{"formula": "monoclinic Nb2AsP", "sg": "Pc", "xc": "PET-OMat-S+D3(BJ) (machine-learned potential)", "compression modulus [GPa]": 186}
{"formula": "orthorhombic Ga4NP2Sb", "sg": "Pmm2", "xc": "PBEsol", "volume [Å³/atom]": 19.4}